- CaPd<sub>2</sub>InGa in P4/nmm, #129: PET-OMat-S (machine-learned potential) formation energy -0.69 eV per atom
- ordered Mg<sub>0.8</sub>Zn<sub>0.2</sub>Cu in P4/mmm, #123: SevenNet-0 (machine-learned potential) lowest optical phonon at the zone centre (negative if imaginary) 58.74 cm⁻¹
- CaMnF6 in P312, neutral Ar interstitial, 24-atom cell: r²SCAN net spin moment of the cell 9 μB, largest spin moment on one atom 2.551 μB
- In<sub>2</sub>GaAlN<sub>4</sub> in P-42m, #111: HSE06 calculated widest gap near the Fermi level 1.919 eV, calculated gap between filled and empty levels 1.919 eV
- Cu2InSeS2 in Cc: PBEsol formation energy -0.40 eV per atom
- Rb<sub>2</sub>LiCoCl<sub>6</sub> in P-3m1, #164: HSE06 volume 25.8 Å³ per atom
- Sn<sub>2</sub>Si<sub>5</sub>Ge<sub>7</sub> in P1, #1, P<sub>Ge</sub> (site 2 of 7), 1 in every 14 substituted: r²SCAN lattice constant a 4.035 Å, lattice constant b 9.011 Å, lattice constant c 9.867 Å, mean distance from the doped site to its 4 nearest neighbours 2.463 Å, change in volume per atom -0.589 %
- Ti<sub>2</sub>CoAl in Cm, #8, Ta<sub>Ti</sub> (3-fold site), 1 in every 18 substituted: PBEsol density of states within about 0.4 eV of the Fermi level 1.027 states/eV per atom, net spin moment of the cell 0.000 μB, largest spin moment on one atom 0.000 μB
- D019 WIr<sub>3</sub>: r²SCAN density of states within about 0.4 eV of the Fermi level 0.543 states/eV per atom
- HfZr<sub>5</sub>NbN<sub>7</sub> in R3m, #160: TM density of states within about 0.4 eV of the Fermi level 0.340 states/eV per atom
- BaCu<sub>2</sub>Al in Pmmn, #59: PBEsol volume 22.4 Å³ per atom
- Sr2ZnAsBi in P21/m, neutral Zn-on-Sr antisite (3-fold site), 30-atom cell, from the pure elements: r²SCAN formation energy 2.59 eV
- LaZrPd2 in P4/mmm, (110) surface, 9.5 Å film: HSE06 (remark: doubtful: it includes the strain energy of another functional's geometry) surface energy 0.98 J/m²
- In<sub>2</sub>Al<sub>3</sub>P<sub>3</sub>S<sub>3</sub> in Pmm2, #25: TASK mean electron effective mass 0.49 electron masses
- RhTe6Cl3 in R-3c, neutral Te vacancy, 40-atom cell, from the pure elements: PET-MAD-S 1.6 (machine-learned potential) (remark: doubtful: it includes the strain energy of another functional's geometry) formation energy 1.35 eV
- Ba2Au3Si in Pmm2, Zn substituting for Au (next to 2 Si), 1 in 12: r²SCAN lattice constant a 4.591 Å, lattice constant b 4.543 Å, lattice constant c 8.012 Å, mean distance from the doped site to its 2 nearest neighbours 2.446 Å, change in volume per atom -0.158 %